Simulation summary

Mn₃As [Cmcm] | r2SCAN+rVV10 | cell volume per atom: 14.5 Å³/atom
Fe₅CoGa₂ [Pn3̄m] | r²SCAN | formation energy per atom: -0.10 eV per atom